Calculated properties

With r2SCAN+rVV10, we obtain for Hf2TeO6 in P-31m a density of 8.40 g/cm³, an energy above competing phases of 228 meV/atom and a cohesive energy of 6.41 eV/atom. Calculations on cubic CePd3Se4 in Pm-3n, #223 with r²SCAN yield a density of 7.36 g/cm³, an energy above competing phases of -20 meV/atom, a cohesive energy of 4.26 eV/atom and a states at Fermi level of 0.46 per eV per atom. Calculations on triclinic RbAsP2O7 in P-1, #2 with r²SCAN yield a density of 3.09 g/cm³, an energy above competing phases of 16 meV/atom and a cohesive energy of 4.87 eV/atom. Calculations on 3R beta-In2Se3 with r2SCAN+rVV10 yield a density of 6.09 g/cm³, an energy above competing phases of 14 meV/atom and a cohesive energy of 3.34 eV/atom. In the lab, In2Se3 (hexagonal) shows a density of 5.8 g/cm³ (298 K). In the lab, In2Se3 (phase not stated) shows a cohesive energy of 3.05 eV per atom (heats of formation). Calculations on FeCoNi2 in P4/mmm with r²SCAN yield a density of 8.89 g/cm³, an energy above competing phases of 23 meV/atom, a cohesive energy of 4.76 eV/atom and a states at Fermi level of 0.58 per eV per atom. With r²SCAN, we obtain for orthorhombic Ag in Cmcm, #63 a density of 10.24 g/cm³, an energy above competing phases of 23 meV/atom, a cohesive energy of 2.85 eV/atom and a states at Fermi level of 0.26 per eV per atom. Experiment gives Ag (Fm-3m) a density of 10.5 g/cm³ (bulk) and a cohesive energy of 2.95 eV per atom (0 K). Calculations on triclinic VO in P-1, #2 with SCAN yield a density of 5.02 g/cm³. When VO (Fm-3m) is measured, the density is 5.758 g/cm³. With vdW-DF3-opt2, we obtain for Ta2Tl2CS2 in R-3m a density of 10.19 g/cm³, an energy above competing phases of 16 meV/atom and a states at Fermi level of 0.38 per eV per atom. With r2SCAN+U, we obtain for tetragonal MgTi2O4 in P41, #76 a density of 3.90 g/cm³ and an energy above competing phases of -13 meV/atom. Experimentally, MgTi2O4 (spinel, Fd-3m) has a density of 4.05 g/cm³ (pycnometry). Calculations on cubic Tb4PtGa12 in Im-3m, #229 with r²SCAN yield a density of 8.80 g/cm³, an energy above competing phases of -7 meV/atom and a states at Fermi level of 0.19 per eV per atom. With r²SCAN, we obtain for cubic Co4AlSi6P in P-43m, #215 a density of 5.04 g/cm³, an energy above competing phases of 98 meV/atom, a cohesive energy of 4.88 eV/atom and a states at Fermi level of 0.32 per eV per atom. Calculations on monoclinic KTlGa2Te3 in C2/m, #12 with r2SCAN+rVV10 yield a density of 5.36 g/cm³, an energy above competing phases of 12 meV/atom and a cohesive energy of 3.01 eV/atom. Calculations on trigonal ScHf2N3 in P-3m1, #164 with r²SCAN yield a density of 10.69 g/cm³, an energy above competing phases of 11 meV/atom, a cohesive energy of 7.26 eV/atom and a states at Fermi level of 0.24 per eV per atom. Calculations on WSiP3 in R-3m with rev-vdW-DF2 yield a density of 5.63 g/cm³. Calculations on cubic PdBi2 in Fm-3m, #225 with PBEsol yield a density of 11.35 g/cm³, an energy above competing phases of -46 meV/atom and a states at Fermi level of 0.36 per eV per atom. Experiment gives PdBi2 (froodite, C2/m) a density of 11.5 g/cm³ (synthetic, measured). With r²SCAN, we obtain for Zn5Ga4Al in P4/mmm a density of 6.67 g/cm³, an energy above competing phases of 92 meV/atom, a cohesive energy of 2.14 eV/atom and a states at Fermi level of 0.30 per eV per atom. With r²SCAN, we obtain for triclinic Mg3Ga8Se9S6 in P1, #1 a density of 4.03 g/cm³, an energy above competing phases of 36 meV/atom and a cohesive energy of 3.56 eV/atom. With r2SCAN+rVV10, we obtain for orthorhombic CuCd3AlTe5 in C2221, #20 a density of 5.64 g/cm³, an energy above competing phases of 14 meV/atom and a cohesive energy of 2.89 eV/atom. Calculations on tetragonal Tl2In2GaPb5 in P4/mmm, #123 with PBEsol yield a density of 10.46 g/cm³, an energy above competing phases of 21 meV/atom and a states at Fermi level of 0.50 per eV per atom. Calculations on HfS in P63/mmc with r²SCAN yield a density of 10.06 g/cm³, an energy above competing phases of 302 meV/atom, a cohesive energy of 6.04 eV/atom and a states at Fermi level of 0.24 per eV per atom. Calculations on tetragonal CuBe4 in I4/m, #87 with r²SCAN yield a density of 3.87 g/cm³, an energy above competing phases of 42 meV/atom, a cohesive energy of 3.87 eV/atom and a states at Fermi level of 0.16 per eV per atom. Calculations on CuSbTe2 in P63mc with r²SCAN yield a density of 6.42 g/cm³, an energy above competing phases of 34 meV/atom and a cohesive energy of 2.82 eV/atom. Calculations on rhombohedral VFe4CoSi2 in R3m, #160 with r²SCAN yield a density of 7.36 g/cm³, an energy above competing phases of 21 meV/atom, a cohesive energy of 5.00 eV/atom and a states at Fermi level of 0.68 per eV per atom. With r2SCAN+rVV10, we obtain for monoclinic Sn2SiS4 in P21/c, #14 a density of 3.71 g/cm³, an energy above competing phases of 4 meV/atom and a cohesive energy of 4.06 eV/atom. As measured, it has a density of 3.869 g/cm³ (monoclinic, X-ray density).